Calculations on LaAcF6 (Pmmn) with r2SCAN+rVV10 yield a formation energy per atom of -4.57 eV/atom.

Calculations on NdCdAsO (P4/nmm) with GGA-PBE yield a density ρ of 7.03 g/cc and an energy above the convex hull of competing phases of -10 meV/atom.